When unstrained Y2BiO2 (I4/mmm) is measured, the band gap is 0 eV (a metal, no gap). Calculations on Y2BiO2 (I4/mmm) (+2.4% biaxial strain in the (100) plane) with rMS-RPBEl yield a calculated band gap E_g of 0.00 eV.

Calculations on CaMg5La4 (P2/m) with HSE06 yield a calculated band gap E_g of 0.00 eV.

With HSE06, we obtain for gadolinium orthoarsenate (I41/amd, no. 141) (sheared by +1.12% between the [110] and [001] axes) a calculated band gap E_g of 6.07 eV.

With HSE06, we obtain for Co2AlSi (Fm-3m) (+0.8% biaxial strain in the (110) plane) a calculated band gap E_g of 0.00 eV.

Calculations on Mg2NiO3 (Immm, no. 71) (under uniaxial strain of -0.5% in the [100] direction) with PBE0-1/3 yield a calculated band gap E_g of 7.25 eV.

With vdW-DF3-opt2, we obtain for Sr3P2 (P-3m1) a calculated band gap E_g of 0.63 eV.

Experimentally, SiC (P63mc) has a band gap of 3.3 eV (2H). Calculations on 2H-carborundum with GLLB-SC yield a calculated band gap E_g of 3.82 eV.

Calculations on In3Ga3AlSb7 (R3m) with HSE12 yield a calculated band gap E_g of 0.57 eV.

Calculations on ReIn (P6/mmm, no. 191) with LDA (VWN) yield a calculated band gap E_g of 0.00 eV.

With PBEsol, we obtain for Tl2At3 (I41/amd) a calculated band gap E_g of 0.00 eV.

Calculations on LiSrAs (P4/nmm, no. 129) with HSE06 yield a calculated band gap E_g of 1.50 eV.

With HSE06, we obtain for Zn2SnS4 (I-4) a calculated band gap E_g of 2.63 eV.

With r²SCANh, we obtain for Al2SSe2 (Imm2, no. 44) a calculated band gap E_g of 3.27 eV.

With HISS, we obtain for Ti2PS2 (C2/m, no. 12) a calculated band gap E_g of 0.00 eV.

Calculations on ZrSe2I2 (C2/m, no. 12) (biaxially strained by +2% in the (001) plane, cell otherwise fixed) with DD-r²SCANH yield a calculated band gap E_g of 2.43 eV.

Calculations on aluminium niobate (Cmmm, no. 65) (at the lattice parameters of TiNbO4) with HSE06 yield a calculated band gap E_g of 2.95 eV.